DFT results

| compound | case | method | remark | result |
|---|---|---|---|---|
| GaN (gallium nitride) | tin-for-gallium substitution paired with a lithium-for-gallium substitution, charge 0, spin 1/2, about C1 symmetry, nucleus: N with 3 Ga at 1.94 to 1.95 Å and 1 Li at 2.34 Å, with the most spin | hybrid DFT (HSE06) | - | isotropic ¹⁴N hyperfine coupling a 28.5 MHz; axial ¹⁴N hyperfine coupling b (A∥ = a + 2b) 36.7 MHz; quadrupole coupling eQVzz/h of ¹⁴N 4.41 MHz; field-gradient asymmetry η 0.02; net spin on the atom (in its Voronoi cell) 0.792 electrons; net s spin on the atom (in its PAW sphere) 0.020 electrons |
| Si–Ge oxidation by H₂O₂(aq) in SiGe modeled as the Si(GeH₃)(OH)₂-GeH₃ cluster | 6 extra explicit H2O, [etchant] = 1 M, multistep oxidation pathway | PBE0-D3(BJ)/SMD//B3LYP-D4 | this method missed its lab check; the change with temperature is unreliable; ωB97M-V's barriers for Ge and SiGe are far above those from measured etch rates | log10 of the Eyring rate per bond in s⁻¹ (80 °C, 1 mol/L of etchant) 1.1 |